Computed values

compound	symmetry	case	functional	remark	result
ZnPdAu2	#123	-	r²SCAN	without LO-TO splitting	highest zone-center phonon 177 cm-1
Al2GaAs3	#156	biaxially strained by +1.6% in the (11-20) plane	LDA	-	calculated smallest direct gap 0.861 eV
AlCuW	#69	-	r²SCAN	-	volume 14 Å³/atom
Al4ScY	#216	-	MACE-MPA-0 (machine-learned potential)	-	bulk modulus 84 GPa